Calculated properties

* amorphous Ga-Zn oxide (Ga:Zn = 5:1), Ga atom (neighbours O at 1.86, 1.92, 1.92, 1.94 and 2.03 Å; nearest metal Ga at 2.83 Å; 7.41 Å from the defect) at an O vacancy (charge +1; the missing O was bonded to 4 Ga; nearest metals Ga at 1.8 Å, Ga at 2.0 Å, Ga at 2.2 Å, Ga at 2.4 Å and Ga at 3.0 Å): r2SCAN (remark: not checked against measurements; a learned potential made the glass; this method's Ga and In couplings were 30 to 70% too small in two measured radicals; the isotropic part lacks core polarization; this form is never the stable one in HSE06) ⁶⁹Ga Fermi-contact hyperfine constant 70.1 MHz, ⁶⁹Ga principal hyperfine coupling (smallest in magnitude) 68.1 MHz, ⁶⁹Ga HFC tensor principal value of intermediate magnitude 68.6 MHz, ⁶⁹Ga hyperfine principal value (largest in magnitude) 73.5 MHz
* amorphous-phase Ga2O3, Ga atom (neighbours O at 1.84, 1.86, 1.86, 1.94 and 2.10 Å; nearest metal Ga at 2.87 Å; 4.7 Å from the defect) at an O vacancy with one H 2.9 Å away (charge 0; as H on metal; the missing O was bonded to 3 Ga; the metals nearest to the vacant site are Ga at 1.4 Å, Ga at 1.8 Å, Ga at 2.6 Å, Ga at 3.4 Å and Ga at 3.5 Å): r2SCAN (remark: not checked against measurements; a learned potential made the glass; this method's Ga and In couplings were 30 to 70% too small in two measured radicals; the isotropic part lacks core polarization; this form is never the stable one in HSE06) ⁶⁹Ga Fermi-contact hyperfine constant 63.4 MHz, ⁶⁹Ga principal hyperfine coupling (smallest in magnitude) 60.5 MHz, ⁶⁹Ga HFC tensor principal value of intermediate magnitude 60.6 MHz, ⁶⁹Ga hyperfine principal value (largest in magnitude) 69.0 MHz